YNiZn4 [F-43m] | WC | enthalpy of formation -0.20 eV atom⁻¹
ScCoSiC [Pmc2₁] | r2SCAN+rVV10 | enthalpy of formation -0.15 eV atom⁻¹
BaRh3Ni2 [P6/mmm] | RPA@r2SCAN (remark: doubtful: it includes the strain energy of another functional's geometry) | enthalpy of formation 0.01 eV atom⁻¹
K2BrI [P4/mmm] | LDA | enthalpy of formation -1.85 eV atom⁻¹